pyrite-type SiN2, uniaxial [111] strain of -1% by N12 => ε(0) 11.0